Computed values

When a neutral Ti vacancy (next to 8 Cu and 4 Ti) in Ti3AgCu4 in Pmm2 (32-atom cell, from the pure elements) is calculated with r2SCAN+SOC (remark: doubtful: it includes the strain energy of another functional's geometry), the formation energy is 1.78 eV.

When the (11-20) surface of hexagonal Ti-Au-Al compound TiAuAl in P-6m2 (t_film = 10.9 Å) is calculated with DFT (r2SCAN), the work function is 4.56 eV.

We ran r2SCAN+rVV10 on a neutral O vacancy (next to 2 Sc) in Ba3Sc2WO9 in P-3m1 (30-atom cell) and found that its net spin moment of the cell is 1.947 μB and its largest spin moment on one atom is 0.238 μB.

We ran HSE06+D3(BJ) on monoclinic Mg2Ga2Te2Se3 in C2/m and found that its calculated band gap is 0.00 eV.

When Ni on the Pt site in A15 Mo3Pt in Pm-3n (site fraction 1/8) is calculated with HSE12s, the density of states within about 0.4 eV of the Fermi level is 0.798 states/eV per atom.

When Na on the Cd site (site 2 of 2) in triclinic Pb4Cd3SeTe6 in P-1 (site fraction 1/6) is calculated with DFT (r2SCAN), the substitution energy is -0.66 eV.

When the (110) surface of orthorhombic Al4CO4 in Cmc2_1 (t_film = 9.6 Å) is calculated with HSE06@PBE, the ionization potential is 4.76 eV.

We ran DFT-PBEsol on a neutral Ti antisite on the As site in trigonal Ti6AuAs2 (titanium gold arsenide) in P31m (27-atom cell, chemical potentials of the pure elements) and found that its formation energy is 3.66 eV.

When Sb on the S site in orthorhombic Rb2Cu2STe in Amm2 (site fraction 1/6) is calculated with DD-r2SCANH (remark: doubtful), the calculated widest gap near the Fermi level is 2.027 eV.

We ran DFT-PBEsol on a neutral vacancy on the Cd sublattice (site 4 of 4) in monoclinic Cd4Zn4S7Te in Pm (32-atom cell, chemical potentials of the pure elements) and found that its formation energy is 3.16 eV.

We ran PET-OMat-S (machine-learned potential) on monoclinic Cu2CoSiO5 in C2/m and found that its bulk modulus is 108 GPa.

When the (110) surface of tetragonal Sn3Te (tin telluride) in P4/mmm (t_film = 6.1 Å) is calculated with r2SCAN+SOC (remark: doubtful: it includes the strain energy of another functional's geometry), the surface energy is 0.27 J/m2.

When S substituting for N in YTiNO2 in I212121 (1 in 8) is calculated with hybrid DFT (HSE06) (remark: doubtful: the run may have ended in a false, metastable or unconverged electronic or spin state), the calculated widest gap near the Fermi level is 2.453 eV and the calculated gap between filled and empty levels is 0.000 eV.

When Se substituting for Ge in Sr3GeO in Pnma (1 in 8) is calculated with DFT (r2SCAN) (remark: doubtful: the moment doesn't fit the electron count, so bands are partly filled on this k-mesh), the net spin moment of the cell is 1.25 μB and the largest spin moment on one atom is 0.053 μB.

We ran DFT (LDA) on a neutral Nb antisite on the Zr site in tetragonal ZrTiNbN3 (zirconium titanium niobium nitride) in I4mm (30-atom cell, chemical potentials of the pure elements) (remark: doubtful: it includes the strain energy of another functional's geometry) and found that its formation energy is 1.61 eV.

We ran rMS-RPBEl on the (001) surface of AuAg3 in Cmcm (9.4 Å film) and found that its calculated band gap is 0.00 eV.

We ran DFT-PBEsol on the (110) surface of tetragonal RbK2H2F in I4/mmm (t_film = 8.4 Å) and found that its calculated smallest direct gap is 3.024 eV.

When NaLi3Au4Br8 in R-3m is calculated with PBEsol+D3 (remark: doubtful: it relaxed to a cell whose proportions differ from the given one's by over 8%), the electron effective mass is 0.36 m_e.

When Cs substituting for Fr in Fr2HCl in R-3m (1 in 14) is calculated with hybrid DFT (HSE06), the calculated widest gap near the Fermi level is 3.832 eV and the calculated gap between filled and empty levels is 3.832 eV.

We ran DFT (r2SCAN) on the (11-20) surface of AgCu in R-3m (6.9 Å film) and found that its mean distance to the nearest neighbour is 2.590 Å, its distance between the film's outermost nuclei is 5.636 Å and its shortest distance between two atoms is 2.461 Å.

When tetragonal Pd-In compound PdIn2 in I4/mcm is calculated with MACE-MPA-0 (machine-learned potential), the shear modulus (Hill average) is 25.15 GPa, the Young's modulus (Hill average) is 67.12 GPa, the elastic constant C11 is 104.5 GPa, the elastic constant C12 is 62.39 GPa, the elastic constant C13 is 44.84 GPa and the elastic constant C33 is 97.26 GPa.

We ran mBEEF on Ge2CSn3Si2 in Cm (remark: doubtful: it includes the strain energy of another functional's geometry) and found that its formation energy is 0.32 eV/atom.

We ran r2SCAN+SOC on Sc substituting for Ta in TaCo2Cu in P4/mmm (1 in 8) and found that its substitution energy is -0.16 eV.

We ran PET-OMat-S (machine-learned potential) on monoclinic TaSiC2 in Cm and found that its volume is 11.9 Å³/atom.

We ran hybrid DFT (HSE06) on a sheet of Sn2HfF8 in C2/m (1 layer) and found that its ionization potential is 7.29 eV.

We ran DFT (LDA) on tetragonal Cs2CdGeO4 in I-4 and found that its calculated band gap is 2.39 eV.

When the (10-10) surface of hexagonal SrPt3Si2 (strontium platinum silicide) in P6_3/mmc (t_film = 7.2 Å) is calculated with DFT (r2SCAN), the work function is 4.37 eV.

We ran DFT (r2SCAN) on a (100) slab of Zr-Au-Cu compound ZrAuCu (around 8 Å in thickness) and found that its work function is 3.91 eV.

When trigonal Pt-Pd-Zn compound Pt3Pd2Zn4 in P-3m1 is calculated with PET-OMat-S (machine-learned potential), the formation energy is -0.49 eV/atom.

We ran hybrid DFT (HSE06) on the (11-20) surface of trigonal Mo-Ru-Ni compound Mo2Ru3Ni in P3m1 (t_film = 5.4 Å) and found that its calculated band gap is 0.00 eV.

When monoclinic Cd2SnO4 (cadmium tin oxide) in C2/m is calculated with r2SCAN+rVV10, the formation energy is -1.52 eV/atom.

When the (110) surface of MgSc2Fe in P4/mmm (6.6 Å film) is calculated with MS1, the density of states within about 0.2 eV of the Fermi level is 1.196 states/eV per atom.